According to r2SCAN+D3(BJ), Ta incorporated on the Hf sublattice (Ta_Hf) in trigonal HfSnSe2Te2 in No. 164 (1 in 4) has a density of states within about 0.4 eV of the Fermi level of 0.234 states/eV per atom.

At the PBEsol level, tetragonal Ti3FeIr2 in No. 123 shows an elastic constant C33 of 342.0 GPa, an elastic constant C44 of 78.33 GPa, a Poisson's ratio (Hill average) of 0.329, a longitudinal speed of sound in a polycrystal of 5.515 km/s, a transverse speed of sound in a polycrystal of 2.785 km/s and an elastic Debye temperature of 386.8 K.

According to HSE06, trigonal RbScGeCl6 (11-20) in No. 149 (6.7 Å film) has a theoretical band gap of 4.8 eV.

According to HSE06, KNaCdSnS4 in C2 has a median energy of the optical transitions of 6.966 eV.

At the PBEsol level, Zn incorporated on the Ca sublattice (Zn_Ca) in titanite-type CaGe2O5 in No. 15 (1 in 4) shows a substitution energy of 4.6 eV.

At the r²SCAN level, monoclinic Sn3Si5Ge8 in No. 6 shows a lattice constant a of 7.057 Å, a lattice constant b of 4.068 Å and a lattice constant c of 13.54 Å.

At the PBEsol level, a neutral P-on-In antisite (site 6 of 7) in In7P3AsSb3 in Cm (42-atom cell, from the pure elements) shows a defect formation energy of 2.0 eV.

According to PBEsol, a (10-11) film of Cr8Ru5 (about 8 Å thick, with Fe for the outermost Cr) has a theoretical band gap of 0.0 eV.